Calculations on Sn3Ag5Ba2 (Ibam) with r²SCAN yield a theoretical band gap including spin-orbit coupling of 0.00 eV.